First-principles data

Calculations on monoclinic silver orthovanadate (C2/c, no. 15) with PBE yield a ΔHf of -1.1 eV/atom.
With PBEsol, we obtain for ScAlSi2O7 (C2) a ΔHf of -3.1 eV/atom.
Calculations on monoclinic HfW2TaSi4 (Pm, no. 6) with rSCAN (remark: doubtful: it includes the strain energy of another functional's geometry) yield a ΔHf of -0.3 eV/atom.
Calculations on rhombohedral Mg4Zn3O7 (R3m, no. 160) with vdW-DF2 (remark: doubtful: it includes the strain energy of another functional's geometry) yield a ΔHf of -2.5 eV/atom.
Calculations on NbP (I41md) with AM05 yield a ΔHf of -1.1 eV/atom.
Calculations on cubic Au2CoSn (Fm-3m, no. 225) with r2SCAN yield a ΔHf of 0.2 eV/atom.
Calculations on hexagonal Pd4GeSn (P-6m2, no. 187) with PBE+rVV10L (remark: doubtful: it includes the strain energy of another functional's geometry) yield a ΔHf of -0.5 eV/atom.
Calculations on monoclinic Ta8CN7 (Pm, no. 6) with r2SCAN yield a ΔHf of -0.9 eV/atom.
Calculations on trigonal Ni9Al2Ge (P-3m1, no. 164) with WC (remark: doubtful: it includes the strain energy of another functional's geometry) yield a ΔHf of -0.4 eV/atom.
With RPBE, we obtain for cubic SnZrO3 (Pm-3m, no. 221) (optimization started from an orthorhombic Pmmm cell) a ΔHf of -2.2 eV/atom.
Calculations on monoclinic Ge5C3 (Pm, no. 6) with PET-MAD-S 1.6 (machine-learned potential) yield a ΔHf of 0.6 eV/atom.
Calculations on orthorhombic SbB3N4 (Pmm2, no. 25) with LDA (remark: doubtful: it includes the strain energy of another functional's geometry) yield a ΔHf of -0.3 eV/atom.
Calculations on orthorhombic CoNiSi2 (Pmn2_1, no. 31) with PBEsol (remark: doubtful: it includes the strain energy of another functional's geometry) yield a ΔHf of -0.6 eV/atom.
With WC, we obtain for rhombohedral GaAl3O6 (R3, no. 146) (remark: doubtful: it includes the strain energy of another functional's geometry) a ΔHf of -2.8 eV/atom.
Calculations on tetragonal Ba2PbTiO6 (P4/mmm, no. 123) with PBE yield a ΔHf of -2.3 eV/atom.
Calculations on tetragonal RbGaF4 (I-4m2, no. 119) with PBE yield a ΔHf of -2.7 eV/atom.